DFT results

At the HSE06+D3 level, an ultrathin sheet of Sb2SeTe2 (space group P21/m, No. 11) (1L) shows a VBM depth below vacuum of 5.4 eV.